Computed values

We ran HSE06 on N_i in monoclinic ZrO2 in P2_1/c, monoclinic (charge +2, spin 1/2, about C1 symmetry, nucleus: Zr with 7 O at 2.04 to 2.46 Å, 3.3 Å from the atom with the most spin) and found that its quadrupole interaction constant eQV_zz/h for zirconium-91 is -40.9 MHz, its nuclear quadrupole coupling asymmetry η is 0.81, its Voronoi atomic spin population ρ is 0.007 electrons, its l = 0 projected spin population in the atom's PAW sphere is 0.001 electrons, its spin-up minus spin-down p occupation in the atom's PAW sphere is 0.001 electrons and its d contribution to the site's PAW-sphere spin magnetisation is 0.004 electrons.

We ran PBEsol on HSE06 geometries on Ga on Hf's site in HfZrO4 in Pc (polar orthorhombic phase, Hf and Zr in alternate (001) planes, charge +1, spin 1, about C1 symmetry, nucleus: Zr with 7 O at 2.02 to 2.35 Å, 2.35 Å from the atom with the most spin) (remark: a lower, rearranged state exists) and found that its quadrupole interaction constant eQV_zz/h for zirconium-91 is -37.5 MHz and its Voronoi atomic spin population ρ is -0.010 electrons.